CaYZnSbTe2 (0001) surface (R-3m) by DFT (r2SCAN) → surface energy γ 0.0 J m⁻²
Li2Mo3Te4 (lithium molybdenum telluride) (R3), (10-11)-oriented surface by r2SCAN+rVV10 → surface energy γ 0.4 J m⁻²